Computed values

When SiMe3(NHSiMe3) adsorbed on α-cristobalite SiO2(101) with 4.9 single silanols per nm² (coverage 0.61 × 10¹⁴ cm⁻², molecular state) is calculated with r2SCAN+rVV10, the minimum H-bond length, surface O-H···N (H···acceptor distance) is 1.75 Å, the largest-magnitude change in Si-N bond length on adsorption (signed) is 0.035 Å and the largest-magnitude change in Si-C bond length on adsorption (signed) is -0.011 Å.